crystal, space group, case, theory, remark, result
Si4O5N2 on (001) silicon, -, O atom (bonded to 2 Si at 1.62 to 1.63 Å with an angle of 151°; 2.3 Å from the defect's centre; 0.3 Å into the amorphous Si4O5N2 from the interface) at interstitial H (charge +1; 1.3 Å into the Si from the interface) in a stack, r2SCAN ΔSCF on HSE06 geometries, atoms' shifts narrowly missed their lab check; one small model of the interface, core-level O 1s binding-energy shift (relative to the same atom without the defect) 0.70 eV
Ge(110) with one H on each top Ge atom, -, "etch step (*Ge)(*GeH)2Ge• + HCl(g) → (*Ge)(*GeH)2GeCl + H(g) (the dangling bond taking Cl from HCl), lateral cell area of 1.36 nm²", r2SCAN+rVV10, -, zero-point correction to the adsorption energy before reaction 0.02 eV; zero-point correction to the reaction energy (from the separated reactants to the separated products) -0.15 eV
amorphous In-Ga-Zn oxide (In:Ga:Zn = 3:1:1), -, "O atom (bonded to 2 In and 1 Ga at 1.81 to 2.10 Å), defect-free, quenched sample 8", r2SCAN with semicore states, such values missed their lab check; a learned potential made the glass, quadrupole coupling C_Q of ¹⁷O 6.14 MHz
Sr-doped antipolar orthorhombic Pbca ZrO2 with 6.25% Sr on the cation sites and 3.12% charge-compensating O vacancies on the O sites, -, "lattice-matched to the polar phase's (001) plane under -2% biaxial strain, own minimum-energy orientation, cation disorder from a single Zr30Sr2O62 SQS", r2SCAN+rVV10, -, mean Bader charge of Sr 1.60 e; mean Bader charge of Zr 2.68 e; mean Bader charge of O -1.35 e
hydroxylated m-HfO2(001) surface at a bridging OH coverage of 7.6 nm⁻², -, "band of the rock of CH3 bonded to Si (the 3rd highest in wavenumber of 3 such; one mode per cell) at the reacting site after the step O-H* + SiMe3(NMe2) → O-SiMe3* + HNMe2, lateral cell size 1.1 nm²", r2SCAN+rVV10, such values missed their lab check in r2SCAN+rVV10; the product may have lower forms, harmonic wavenumber 670 cm-1; harmonic wavenumber with D in place of H 504 cm-1
amorphous SiO2 surface with OH at an areal density of 4.1 nm⁻², -, "O atom (in C2H5OSb; bonded to C and Sb) of the adsorbed product of the step O-H* + O-Sb(OEt)2* → (O)2Sb(OEt)* + EtOH (earlier: Sb(OEt)3 binds at O-H and loses OEt as EtOH), coverage = 0.69/nm2", r2SCAN ΔSCF on r2SCAN+rVV10 geometries, "not checked against measurements; one small patch, and a learned potential made the glass; the surface is metastable, as it has a lower form; the product may have lower forms", initial-state part of the O 1s shift (relative to O bonded to C and Sb in gaseous Sb(OEt)3) 0.64 eV
the aqueous cleavage of the Ga-As bond of Ga(OH)2(H2O)-AsH2 (a cluster model of GaAs) by H3PO4, -, "3 further explicit waters, etchant at 1 mol/L, a path on which the metal first binds the new group", ωB97M-V/SMD//B3LYP-D4, this method missed its lab check; includes the metal's uptake of water; the metal may hold too few waters, electronic energy of the second intermediate relative to the separated reactants (with the bond whole and a new group other than water on the metal) -77.4 kJ/mol
fluorine-terminated m-HfO2(-111) with a F surface density of 18.3 nm⁻², -, "reaction Hf* + F* + iPrOH(g) → Hf(OiPr)* + HF(g) at a top Hf atom (originally bonded to 6 F; already out on the surface, 6.3 Å from its lattice site), for a reconstructed variant of the surface, lateral cell area 1.31 nm²", r2SCAN+rVV10, "not checked against measurements; a state may be metastable; the surface has many rebuilt forms, and lower ones may exist; the surface is metastable, as it has a lower form", reaction energy of the ligand's uptake 0.14 eV
short-circuited TiN(111)/Pca2_1-ZrO2(001)/TiN(111) heterostructure with each electrode terminated by its Ti plane, -, "8 cation planes thick, rock-salt TiN strained to fit the film, abrupt single-domain model, polarization counted from cubic fluorite, with 1 O removed for each outermost cation at its top interface, polarized toward the top interface, planes counted from the interface that the polarization points away from", r2SCAN+rVV10, not checked against measurements; the film became distorted at an interface, density of states at the Fermi level in cation plane 1 0.25 per eV per cation; density of states at the Fermi level in cation plane 2 0.021 per eV per cation; density of states at the Fermi level in cation plane 3 0.0034 per eV per cation; density of states at the Fermi level in cation plane 4 0.0038 per eV per cation; density of states at the Fermi level in cation plane 5 0.017 per eV per cation; density of states at the Fermi level in cation plane 6 0.17 per eV per cation
reaction NiCp(NO)(g) + 22/5 O2(g) → Ni(s) + 4 CO2(g) + CO(g) + 17/10 H2(g) + 1/2 N2(g) + 4/5 H2O(g), -, -, RPBE//rev-vdW-DF2, "this method missed its lab check, putting depositions too far uphill", electronic reaction energy -18.77 eV; reaction free energy with each gas at 1 bar (200 °C) -20.57 eV; reaction free energy with each gas at 1 bar (300 °C) -20.89 eV; reaction free energy with each gas at 1 bar (400 °C) -21.22 eV
4H-SiC, -, "complex formed by a C vacancy and Si on the C site (VC–SiC), h and k C sites, moment 1 μB for q = +1 and 0 μB for q = 0, metastable structure for q = +1", HISS, such values missed their lab check, "relaxation energy (charge +1, from the geometry of charge 0) 0.67 eV; Huang Rhys factor (charge +1, from the geometry of charge 0) 17; effective phonon energy (charge +1, along the +1/0 configuration coordinate) 36 meV; relaxation energy (charge 0, from the geometry of charge +1) 0.66 eV; Huang Rhys factor (charge 0, from the geometry of charge +1) 16; effective phonon energy (charge 0, along the +1/0 configuration coordinate) 39 meV"
inward diffusion of S at the Ta(110) surface, -, "1.6 S atoms/nm², from its most stable site on the surface to that up to 2.15 Å deep", rev-vdW-DF2, not checked against measurements; the saddle leads to a state with a displaced host atom, overall barrier (without zero-point energy) 3.33 eV; zero-point correction to the barrier 0 eV; rate prefactor (300 °C) 2.1e+12 s⁻¹
hydroxylated (0001) surface of α-Al2O3 at a bridging OH coverage of 15.3 nm⁻², -, "gain peak (mostly the O-H stretch of weakly hydrogen-bonded OH bonded to two Al; the lower in wavenumber of 2 such) in the infrared difference spectrum (after less before, reacting groups only, field normal to the surface, 20 cm-1 line width) of the step O-H* + HfBr4 → O-HfBr3* + HBr, lateral cell size 1.4 nm²", r2SCAN+rVV10, such values missed their lab check in r2SCAN+rVV10; the product may have lower forms, harmonic wavenumber 3693 cm-1
product complex of the gas-phase ligand exchange IrF6 + Al(N(CH3)2)3 → Ir(N(CH3)2)F5 + Al(N(CH3)2)2F, -, spin quartet, ωB97M-V//ωB97X-D3(BJ), not checked against measurements; spin-contaminated; strong spin-orbit coupling is left out, enthalpy at 298 K relative to the separated reactants -649.7 kJ/mol
O2 as a molecular interstitial in an amorphous oxide with cation composition Ga:Zn = 1:2, -, mean over sites beside voids, HISS, "a learned potential made the glass; not checked against measurements, and a related check on crystals missed", transition level below conduction band (0/-2) 1.12 eV; transition level below conduction band (0/-1) 1.15 eV; transition level below conduction band (-1/-2) 1.10 eV
C-type Sc2O3, -, "N on the O site (NO), net magnetization 0 μB (q = +1), 1 μB (q = 0)", HSE06 hybrid DFT, -, mass-weighted displacement ΔQ between the charge states (+1/0) 4.30 amu^½ Å; largest displacement of an atom between the charge states (+1/0) 0.72 Å
fluorine substituting for oxygen in amorphous gallium zinc oxide with Ga:Zn = 5:1, -, "site: O, original coordination: 2 Ga (1.90, 1.92 Å) + 2 Zn (2.01, 2.12 Å), Fermi level: CBM, reference states: ½F2 and ½O2", DD-PBE0, a learned potential made the glass; not checked against measurements; one site in one model; includes a lasting rearrangement of the glass, formation energy (charge +1) 0.10 eV
"(NH2 + H)/AlN(10-10) at full coverage (one NH2 atop each surface Al, one H atop each surface N)", -, "band of the rock of CH3 bonded to C (mixed with the rock of CH2 bonded to C and N; the lower in wavenumber of 2 such; 2 modes per cell) at the reacting site after the step N-H* + Hf(NEtMe)4 → N-Hf(NEtMe)3* + HNEtMe, lateral cell size 0.9 nm²", DFT (PBEsol), the product may have lower forms, harmonic wavenumber (intensity-weighted mean) 753 cm-1
Si, -, "complex formed by a substitutional Bi impurity and a substitutional Al impurity (BiSi–AlSi), ground-state structure at each charge state q", HSE06 hybrid DFT, -, "relaxation volume (charge 0) 19.5 Å³; slope of the formation energy with tensile biaxial strain in the (001) plane (charge 0) -150 meV/%; slope of the formation energy with tensile strain under uniaxial stress along [110] (charge 0, minimum over orientations) -74 meV/%; slope of the formation energy with tensile strain under uniaxial stress along [110] (charge 0, maximum over orientations) -66 meV/%"
reaction NiCp(NO)* → Ni(NO)* + (Cp)* on Al/Ni-terminated NiAl(110) precovered with 12.8 Al per nm², -, simulation cell of 0.94 nm² in the surface plane, harmonic transition-state theory on rev-vdW-DF2, "this method missed its lab check on clean surfaces' barriers; the surface itself rearranges; may be too fast, as any rise to the separated fragments isn't counted", log10 of the forward rate constant in s⁻¹ (200 °C) 12.6; log10 of the forward rate constant in s⁻¹ (300 °C) 12.6; log10 of the forward rate constant in s⁻¹ (400 °C) 12.6; log10 of the reaction probability per collision from the gas (300 °C) 0.0
Zn at the coincidence interface of Ru(0001) with TiN(001), -, "one solute atom per 1.01 nm², matched at 16:11 surface cells, rotated by 4.3°, TiN strained by 3.1% and -0.2%", DFT (PBEsol), "the same calculation in r2SCAN missed its lab check; an idealized interface, with no sites tried inside the TiN", Rice-Wang change in the work of separation per solute atom (negative if embrittling) (solute on the TiN fracture surface) 1.88 eV
β-ZrF4(100), -, "ligand transfer F* + SiCl(CH3)3 → Cl* + SiF(CH3)3, which hands Cl to a top Zr atom (originally bonded to 6 F), 1.54 nm² cell", r2SCAN+rVV10, not checked against measurements, energy of the most strongly bound state found (relative to the separated reactants) -1.35 eV; reaction energy (from the most strongly bound state found to the separated products) 1.21 eV
ZnInGaO4, R3m, "Mn on Zn's site, ordered model, charge +1, 4 unpaired electrons, no free-carrier scattering, 1e20 defects/cm³, averaged over directions", HSE06 (partly with r2SCAN force constants) + T-matrix and Boltzmann transport, "the same calculation in r2SCAN missed its lab check on dopants that give free carriers; the defect's scattering is probably a little low; leaves out scattering by the defect's spin or reorientation; the real, disordered material conducts heat much less well", lattice thermal conductivity at 300 K (free paths limited by boundaries to 20 nm) 5.37 W/(m K); lattice thermal conductivity at 300 K (free paths limited by boundaries to 100 nm) 9.43 W/(m K); lattice thermal conductivity at 300 K (free paths limited by boundaries to 1000 nm) 15.8 W/(m K)
GaP (gallium phosphide), -, "complex formed by O on the P site and Cd on the Ga site (OP–CdGa), charge -1, spin 1/2, about C3v symmetry, nucleus: Ga with 1 O at 2.05 Å and 3 P at 2.38 to 2.40 Å, with the most spin, mean of 3 alike", r2SCAN on HSE06 geometries, this charge is never the stable one; probably depends on the cell's size; the isotropic part lacks core polarization; in a test radical the isotropic part was over 25% off the all-electron value, isotropic ⁶⁹Ga hyperfine coupling a 663 MHz; axial ⁶⁹Ga hyperfine coupling b (A∥ = a + 2b) 16.6 MHz